DFT results

We ran PBEsol+SOC on the (10-10) surface of TiMn2O6 [P-31m] (4.1 Å film) (remark: not the ground state) and found that its maximum local spin moment is 2.718 μ_B and its maximum absolute site-resolved orbital moment m_orb is 0.025 μ_B.

We ran r2SCAN on MnBiS2Br [C2/m] (remark: not the ground state) and found that its maximum local spin moment is 4.546 μ_B.